Computed values

Ta at the fcc Cu Σ27(115)[1-10] symmetric tilt grain boundary, substituting for Cu 2.6 Å from the boundary plane, one solute atom per 1.00 nm²
functional: r²SCAN
remark: this method missed its lab check
energy change on moving the solute from a substitutional site in bulk Cu to the segregation site: -0.04 eV

freestanding ZnO thin film with (0001) orientation and 6 cation layers derived from the wurtzite structure (P63mc), 2×2 cell, with 3 × (OH⁻ added on the positive face and H⁺ added on the negative face) per 36 Å² cell
functional: r²SCAN+rVV10
remark: not checked against measurements; unsure, as the film's gap is nearly or fully closed in r2SCAN+rVV10; rough
singlet-to-triplet excitation energy: 0.7 eV

alpha-alumina, C atom occupying an Al lattice site next to a C atom occupying an Al lattice site, charge +3, spin 1/2, about C1 symmetry
functional: PBEsol on HSE06 geometries
net spin magnetization summed over all Al sites: -0.01 electrons
net spin magnetization summed over all C sites: 0.00 electrons
net spin magnetization summed over all O sites: 1.01 electrons

gallium zinc oxide (amorphous, 1 Ga per 2 Zn), Zn atom (bonded to 4 O; 2.90 Å from the defect) at an O vacancy (charge 0; the missing O was bonded to 2 Ga and 2 Zn; nearest metals Ga at 1.5 Å, Zn at 1.5 Å, Ga at 1.9 Å, Zn at 2.9 Å and Ga at 3.5 Å)
functional: r²SCAN
remark: such values missed their lab check; a learned potential made the glass
zinc-67 quadrupolar coupling C_Q: 33.2 MHz
quadrupolar asymmetry parameter ηQ: 0.43